We ran r2SCAN on melt-quenched amorphous Fe65Zr5B17P13 (remark: a learned potential made the glass; the density missed its lab check) and found that its mean coordination by solid-angle shells is 11.850 and its mean bond length by solid-angle shells is 2.503 Å.
When monoclinic FePS (space group P21/c) is calculated with HSE06+SOC, the conductivity-to-relaxation-time ratio (undoped, most conductive direction, 600 K) is 0.00011 ×10¹⁸ per Ω m s, the conductivity-to-relaxation-time ratio (undoped, most conductive direction, 900 K) is 0.0085 ×10¹⁸ per Ω m s, the undoped σ/τ along the second-best conducting axis at 600 K is 6.8e-05 ×10¹⁸ per Ω m s, the undoped σ/τ along the second-best conducting axis at 900 K is 0.0059 ×10¹⁸ per Ω m s, the smallest principal value of intrinsic σ/τ at 600 K is 6.8e-05 ×10¹⁸ per Ω m s and the smallest principal value of intrinsic σ/τ at 900 K is 0.0053 ×10¹⁸ per Ω m s.
We ran HSE06 on a Cl-on-S substitution (ClS) in 3R-WS2 (space group R3m) (site 3a at 0 0 0.42) and found that its (0/+1) level relative to the valence band maximum is 1.19 eV, its (0/+1) level's depth below the conduction band minimum is 0.42 eV, its (-1/0) level relative to the valence band maximum is 1.51 eV and its (-1/0) level's depth below the conduction band minimum is 0.10 eV.
We ran r²SCAN+SOC on tetragonal Fe2Pd9Sb (space group P4/mmm) and found that its iron orbital moment m_orb for S ∥ c is 0.064 μ_B and its μ_orb of Fe (spins ∥ [110]) is 0.064 μ_B.